reaction CH* → C* + H* on Ru/Si-terminated CsCl-type RuSi(110); rev-vdW-DF2 (remark: not checked against measurements); Δ_rE for separately adsorbed species: 0.42 eV
bare (0001) face of ruthenium, reaction AlMe3 → C3H8Al* + H* (by C-H scission; AlMe3 = trimethylaluminium) at a full inhibitor layer of bis(dimethylamino)dimethylsilane (bound by SiMe2(NMe2)2 → SiC6H17N2* + ½ H2; 1.9 per nm²), 1.57 nm² surface unit cell; rev-vdW-DF2//r2SCAN+rVV10 (remark: not checked against measurements; other bonds change too; the inhibitors move aside, over an unknown barrier); ΔE_rxn (separated reactants → adsorbed products): -1.20 eV
the reaction Ir(cyclo[C(CHCH3)CHCHCHCH])* → Ir* + cyclo[C(CHCH3)CHCHCHCH]* on Ir(111); optB88-vdW//rev-vdW-DF2 (remark: this method puts whole depositions too far uphill); Δ_rE for separately adsorbed species: 0.04 eV
reaction CpH* → (Cp)* + H* on Al-terminated γ-TiAl(110); rev-vdW-DF2 (remark: not checked against measurements); Δ_rE for separately adsorbed species: -0.60 eV
splitting of surface-bound NO into adsorbed nitrogen and oxygen atoms on Co/Si-terminated CoSi(100); optB88-vdW//rev-vdW-DF2 (remark: not checked against measurements); Δ_rE for separately adsorbed species: -1.51 eV
amorphous TiO₂ with 4.1 OH/nm², reaction O-H* + Ru(acac)3 → O-Ru(acac)2* + Hacac (Ru(acac)3 = tris(acetylacetonato)ruthenium), 1.46 nm² surface unit cell; HSE06-D3(BJ)//r2SCAN+rVV10 (remark: not checked against measurements; one patch of a glass that a learned potential made); ΔE_rxn (separated reactants → adsorbed products): -1.41 eV; ΔE, separated reactants → separated products: 0.31 eV; reaction energy from the separated reactants to the separated products, with the surface annealed: -0.73 eV; desorption energy E_des of the gas-phase product: 1.73 eV
Si(100)-(2×1), with one H on each dimer atom, etch step F2(g) → 2 F (together on a further Si), with the surface's Si-Si and Si-H parted (the first reaction of F2 near the Si-Si dimer bond of (*Si)2(*SiH)SiF), 1.18 nm² cell; RPBE//r2SCAN+rVV10 (remark: not checked against measurements; other bonds change too); reaction energy relative to the separated reactants: -6.56 eV
reaction Ti(N(CH3)2)2(NH3)(Cp)* → Ti(N(CH3)2)2(NH2)(Cp)* + H* on N/Ti-terminated TiN(100); rev-vdW-DF2 (remark: this method puts whole depositions too far uphill); Δ_rE for separately adsorbed species: -0.43 eV
bare Co(0001), reaction Ru(tmm)(CO)3 → Ru(tmm)(CO)2* + CO* (Ru(tmm)(CO)3 = tricarbonyl(trimethylenemethane)ruthenium) at a full inhibitor layer of (dimethylamino)trimethylsilane (bound by SiMe3(NMe2) → SiC5H14N* + ½ H2; 2.0 per nm²), less one molecule per cell,, 1.47 nm² cell; optB88-vdW//r2SCAN+rVV10 (remark: not checked against measurements); ΔE_rxn (separated reactants → adsorbed products): -3.15 eV
amorphous HfO2 with 6.7 OH per nm², reaction O-[C4H12NSi]* + HfCp(NMe2)3 → O-Hf(C5H5)(NMe2)2* + [C4H12NSi]NMe2 (HfCp(NMe2)3 = (cyclopentadienyl)tris(dimethylamido)hafnium) at a full inhibitor layer of bis(dimethylamino)dimethylsilane (bound by SiMe2(NMe2)2 + H* → SiC4H12N* + C2H7N; 1.7 per nm²), less one molecule per cell,, 1.19 nm² cell; HSE06-D3(BJ)//r2SCAN+rVV10 (remark: not checked against measurements; one patch of a glass that a learned potential made); ΔE_rxn (separated reactants → adsorbed products): -1.38 eV; ΔE, separated reactants → separated products: -0.02 eV
scission of IrH(PF₃)₂* into Ir(PF₃)₂* and H* on the (011) face of IrSi terminated by Si (axes b < a < c); r2SCAN+rVV10//rev-vdW-DF2 (remark: this method puts whole depositions too far uphill); Δ_rE for separately adsorbed species: -0.07 eV
the reaction CpH* → (Cp)* + H* on Si-terminated CoSi2(111); RPBE//rev-vdW-DF2 (remark: not checked against measurements); Δ_rE for separately adsorbed species: 0.04 eV
standard-density a-SiO₂ network prepared by the bond-switch technique, reaction Si-O + HF → Si-F + H-O of one molecule with one Si-O bond, lowest obtained in a survey of bonds of the same type; PBE0-D3(BJ) on r2SCAN+rVV10 geometries (remark: the same calculation in r2SCAN+rVV10 missed its lab check on reaction energies; the glass is a bond-switching model); energy of the product minus that of the free molecule plus the empty glass: -1.15 eV
hydroxylated monoclinic ZrO2(-111), with 4.5 bridging OH per nm², reaction [C2H3O2]* + Zr(NMe2)4 → NMe2* + [C2H3O2]Zr(NMe2)3* (Zr(NMe2)4 = tetrakis(dimethylamido)zirconium) at a full inhibitor layer of acetic acid (bound by AcOH + OH* → C2H3O2* + H2O; 4.5 per nm²), less one molecule per cell,, 1.33 nm² cell; HSE06-D3(BJ)//r2SCAN+rVV10 (remark: not checked against measurements; in the adsorbed product the ligand only bridges to the surface); ΔE_rxn (separated reactants → adsorbed products): -0.69 eV
amorphous Si₃N₄ surface with 4.3 NH₂ and 4.3 NH groups per nm² after MoO₂Br₂ reacts with N-H* to form N-MoO₂Br* and release HBr, reaction MoO2Br* + H2 → MoHOBr(OH)*, 1.16 nm² surface unit cell; ωB97M-V//r2SCAN+rVV10 (remark: not checked against measurements; its edge-sharing tetrahedra may be unusually reactive; one patch of a glass that a learned potential made; the precursor's own reaction is doubtful; the slab has a lower form); ΔE_rxn (separated reactants → adsorbed products): 0.44 eV
step in which adsorbed ScCl₃ and adsorbed H react to give adsorbed ScCl₂ and adsorbed HCl on Al/Sc-terminated Al₃Sc(111); optB88-vdW//rev-vdW-DF2 (remark: this method puts whole depositions too far uphill); Δ_rE for separately adsorbed species: 2.55 eV
the reaction CO2* → CO* + O* on Rh(111) precovered with 6.0 CO per nm², 1.01 nm² cell; optB88-vdW//rev-vdW-DF2 (remark: not checked against measurements); Δ_rE for separately adsorbed species: -0.26 eV
MoH₂(ads) → MoH(ads) + H(ads) on hexagonal MoSi₂(101̄1) (Si termination); optB88-vdW//rev-vdW-DF2 (remark: this method puts whole depositions too far uphill; the surface itself rearranges; an adsorbed atom has sunk below the surface); Δ_rE for separately adsorbed species: -0.07 eV
the reaction Pt(CH2CHCH2)2* + H* → Pt(CH2CHCH2)* + CH3CHCH2* on Si-terminated PtSi(011) (axes b < a < c); RPBE//rev-vdW-DF2 (remark: this method puts whole depositions too far uphill); Δ_rE for separately adsorbed species: -0.14 eV
reaction cyclo[CCCCHCH]* → CCHCHCC* on Sc/Si-terminated ScSi(010) (axes c < a < b); RPBE//rev-vdW-DF2 (remark: not checked against measurements); Δ_rE for separately adsorbed species: 0.90 eV
the reaction C2H2* → CHC* + H* on Si-terminated Mo3Si(110); rev-vdW-DF2 (remark: not checked against measurements); Δ_rE for separately adsorbed species: 0.52 eV
the reaction CHCHC* → CHC* + CH* on Hf/N-terminated HfN(100); RPBE//rev-vdW-DF2 (remark: not checked against measurements; the program warned about an electronic state); Δ_rE for separately adsorbed species: 0.89 eV
Re(0001) with 1.0×10¹⁴ F/cm² on its terrace, etch step *Re + *F → ReF(g) (the Re is an adatom, and takes F from the terrace), surface unit cell of 1.05 nm²; RPBE//r2SCAN+rVV10 (remark: not checked against measurements; the open-shell product is less sure); reaction energy with the separated products as the final state: 5.11 eV; desorption energy of the product molecule: 6.44 eV
the reaction MoH(CO)* → MoH* + CO* on Mo(110); optB88-vdW//rev-vdW-DF2 (remark: this method puts whole depositions too far uphill); Δ_rE for separately adsorbed species: 0.50 eV